r2SCAN on HSE06 geometries gives Sr substituting for Hf (Sr_{Hf}) in monoclinic HfO₂ (charge -1, spin 1/2, about C1 symmetry, nucleus: Hf with 7 O at 1.97 to 2.30 Å, 2.09 Å from the atom with the most spin) (remark: this charge is never the stable one; the isotropic part lacks core polarization) an isotropic component of the ¹⁷⁷Hf hyperfine tensor of -19.8 MHz and a ¹⁷⁷Hf anisotropic hyperfine parameter b (A∥ = a + 2b) of -1.04 MHz.